Computed values

* antifluorite Na2S: PBE+D3 (remark: doubtful: it includes the strain energy of another functional's geometry) energy of formation -1.22 eV per atom [experimental value: formation enthalpy -372 kJ/mol (cubic, 298 K)]
* Ga2AlInO6 (P1, no. 1), neutral In_Ga defect (site 2 of 2), 30-atom cell, chemical potentials of the pure elements: r²SCAN defect formation energy 0.95 eV